Simulation summary

Q: What does r2SCAN give for Rh (No. 225) (remark: not checked against measurements)?
A: The ρ₀λ figure of merit in the constant-mean-free-path approximation is 3.22 ×10⁻¹⁶ Ω m².

Task: estimate the PBEsol result for Zr5Sn3N (No. 193) (r²SCAN geometry).
Answer: resistivity–mean free path product for transport along a, constant-λ approximation 31.4 ×10⁻¹⁶ Ω m², ρ₀λ product along c (constant mean free path approximation) 17.8 ×10⁻¹⁶ Ω m² and resistivity-mean free path product ρλ in the constant-λ approximation (from the orientationally averaged conductivity) 25.0 ×10⁻¹⁶ Ω m²

Q: What does r²SCAN + SOC give for Ba3CrN3 (No. 176) (r²SCAN geometry) (remark: the structure isn't fully relaxed)?
A: The resistivity–mean free path product for transport along a, constant-λ approximation is 1350 ×10⁻¹⁶ Ω m², the ρ₀λ product along c (constant mean free path approximation) is 42.7 ×10⁻¹⁶ Ω m² and the resistivity-mean free path product ρλ in the constant-λ approximation (from the orientationally averaged conductivity) is 121 ×10⁻¹⁶ Ω m².

Q: What does LAK give for LiIrIn2 (Fm-3m) (r2SCAN structure)?
A: The ρ₀λ figure of merit in the constant-mean-free-path approximation is 9.78 ×10⁻¹⁶ Ω m².

Task: estimate the r²SCAN + SOC result for C15 ZrMo2 (Fd-3m) (remark: not checked against measurements).
Answer: ρ₀λ figure of merit in the constant-mean-free-path approximation 12.0 ×10⁻¹⁶ Ω m²

Task: estimate the r2SCAN result for gamma-TiAl (P4/mmm) (r2SCAN structure).
Answer: resistivity–mean free path product for transport along a, constant-λ approximation 8.44 ×10⁻¹⁶ Ω m², ρ₀λ product along c (constant mean free path approximation) 10.7 ×10⁻¹⁶ Ω m² and resistivity-mean free path product ρλ in the constant-λ approximation (from the orientationally averaged conductivity) 9.07 ×10⁻¹⁶ Ω m²

Q: What does r²SCAN + SOC give for NaPt3B (P6/mmm) (r2SCAN structure)?
A: The resistivity–mean free path product for transport along a, constant-λ approximation is 14.4 ×10⁻¹⁶ Ω m², the ρ₀λ product along c (constant mean free path approximation) is 12.9 ×10⁻¹⁶ Ω m² and the resistivity-mean free path product ρλ in the constant-λ approximation (from the orientationally averaged conductivity) is 13.9 ×10⁻¹⁶ Ω m².

Task: estimate the LAK result for Ta6Ga5 (No. 194) (r²SCAN geometry).
Answer: resistivity–mean free path product for transport along a, constant-λ approximation 23.3 ×10⁻¹⁶ Ω m², ρ₀λ product along c (constant mean free path approximation) 18.3 ×10⁻¹⁶ Ω m² and resistivity-mean free path product ρλ in the constant-λ approximation (from the orientationally averaged conductivity) 21.4 ×10⁻¹⁶ Ω m²

Q: What does LAK give for YNiSn (No. 62) (r2SCAN-optimized geometry with lattice parameters b < a < c)?
A: The resistivity–mean free path product for transport along a, constant-λ approximation is 21.9 ×10⁻¹⁶ Ω m², the resistivity–mean free path product for transport along b, constant-λ approximation is 11.9 ×10⁻¹⁶ Ω m², the ρ₀λ product along c (constant mean free path approximation) is 24.8 ×10⁻¹⁶ Ω m² and the resistivity-mean free path product ρλ in the constant-λ approximation (from the orientationally averaged conductivity) is 17.7 ×10⁻¹⁶ Ω m².

Task: estimate the PBEsol result for LaCoAl4 (No. 51) (relaxed using the r2SCAN functional, b the shortest axis and a the longest).
Answer: resistivity–mean free path product for transport along a, constant-λ approximation 55.4 ×10⁻¹⁶ Ω m², resistivity–mean free path product for transport along b, constant-λ approximation 71.7 ×10⁻¹⁶ Ω m², ρ₀λ product along c (constant mean free path approximation) 49.0 ×10⁻¹⁶ Ω m² and resistivity-mean free path product ρλ in the constant-λ approximation (from the orientationally averaged conductivity) 57.2 ×10⁻¹⁶ Ω m²

Q: What does r2SCAN give for fcc Au (r²SCAN geometry)?
A: The ρ₀λ figure of merit in the constant-mean-free-path approximation is 8.52 ×10⁻¹⁶ Ω m².

Q: What does r²SCAN + SOC give for C15 Al2Sc (Fd-3m) (remark: not checked against measurements)?
A: The ρ₀λ figure of merit in the constant-mean-free-path approximation is 13.9 ×10⁻¹⁶ Ω m².

Q: What does r²SCAN + SOC give for HfNiGa (No. 189) (r²SCAN geometry)?
A: The resistivity–mean free path product for transport along a, constant-λ approximation is 267 ×10⁻¹⁶ Ω m², the ρ₀λ product along c (constant mean free path approximation) is 8.84 ×10⁻¹⁶ Ω m² and the resistivity-mean free path product ρλ in the constant-λ approximation (from the orientationally averaged conductivity) is 24.9 ×10⁻¹⁶ Ω m².

Q: What does r²SCAN + SOC give for Zr5AgIn3 (No. 193) (r²SCAN geometry)?
A: The resistivity–mean free path product for transport along a, constant-λ approximation is 31.9 ×10⁻¹⁶ Ω m², the ρ₀λ product along c (constant mean free path approximation) is 9.92 ×10⁻¹⁶ Ω m² and the resistivity-mean free path product ρλ in the constant-λ approximation (from the orientationally averaged conductivity) is 18.4 ×10⁻¹⁶ Ω m².

Q: What does LAK give for Mg3Hg (P63/mmc) (r2SCAN structure)?
A: The resistivity–mean free path product for transport along a, constant-λ approximation is 17.2 ×10⁻¹⁶ Ω m², the ρ₀λ product along c (constant mean free path approximation) is 23.9 ×10⁻¹⁶ Ω m² and the resistivity-mean free path product ρλ in the constant-λ approximation (from the orientationally averaged conductivity) is 18.9 ×10⁻¹⁶ Ω m².

Q: What does TASK give for Mg (Im-3m) (remark: not checked against measurements; the lattice has imaginary phonons at 295 K in one or more functionals)?
A: The ρ₀λ figure of merit in the constant-mean-free-path approximation is 11.3 ×10⁻¹⁶ Ω m².